Computed values

clean InP(110) surface with an adsorbed Al_3 cluster, unreacted with the surface by rev-vdW-DF2 (remark: the same calculation in r2SCAN+rVV10 missed its lab check; may include a change of the surface itself; the flat form isn't level) -> energy of the heaped or upright form less the flat-lying form 1.10 eV
supported Rh_5 cluster on bare α-Al2O3(0001), unreacted with the surface by r²SCAN+rVV10 (remark: this method missed its lab check; the flat form isn't level) -> energy of the heaped or upright form less the flat-lying form 0.37 eV
3-atom copper cluster on the (111) surface of silver, unreacted with the surface by RPBE (remark: the same calculation in r2SCAN+rVV10 missed its lab check) -> energy of the heaped or upright form less the flat-lying form 0.45 eV
Ru_5/1T-PtSe2 (monolayer), unreacted with the surface by DFT-PBEsol (remark: the same calculation in r2SCAN+rVV10 missed its lab check; rests on an intact structure that is metastable against reacting with the surface; the flat form isn't level) -> energy of the heaped or upright form less the flat-lying form -0.84 eV
a 3-atom Co cluster on TiN(111), with a full layer of F in the places of the next N, unreacted with the surface by r²SCAN+rVV10 (remark: this method missed its lab check; rests on an intact structure that is metastable against reacting with the surface; an idealized termination) -> energy of the heaped or upright form less the flat-lying form -0.08 eV
a 2-atom Au cluster on monolayer 1T-HfS2, unreacted with the surface by rev-vdW-DF2 (remark: the same calculation in r2SCAN+rVV10 missed its lab check) -> energy of the heaped or upright form less the flat-lying form -0.22 eV
clean AlN(10-10) surface with an adsorbed W_6 cluster, unreacted with the surface by rev-vdW-DF2 (remark: the same calculation in r2SCAN+rVV10 missed its lab check; a larger cell may hold a lower, longer shape; the flat form isn't level) -> energy of the heaped or upright form less the flat-lying form 0.22 eV
Sn_6 on β-Mo2N-structured tetragonal W2N(001), bare surface, unreacted with the surface by RPBE (remark: the same calculation in r2SCAN+rVV10 missed its lab check; the surface is metastable, as it has a lower form) -> energy of the heaped or upright form less the flat-lying form 0.04 eV
supported Ru_6 cluster on a single layer of MoSe2, unreacted with the surface by DFT-PBEsol (remark: the same calculation in r2SCAN+rVV10 missed its lab check; its magnetic state differs between methods) -> energy of the heaped or upright form less the flat-lying form -2.02 eV
supported Co_2 cluster on a single layer of WSe2, unreacted with the surface by DFT-PBEsol (remark: the same calculation in r2SCAN+rVV10 missed its lab check; an atom lies within the surface; rests on an intact structure that is metastable against reacting with the surface; the flat form isn't level) -> energy of the heaped or upright form less the flat-lying form 1.07 eV
4-atom copper cluster on the (111) surface of aluminum, unreacted with the surface by DFT-PBEsol (remark: the same calculation in r2SCAN+rVV10 missed its lab check) -> energy of the heaped or upright form less the flat-lying form 0.88 eV
In_4 on the α-cristobalite SiO2(101) surface, surface F concentration 4.9 nm⁻², unreacted with the surface by r²SCAN+rVV10 (remark: this method missed its lab check) -> energy of the heaped or upright form less the flat-lying form 0.09 eV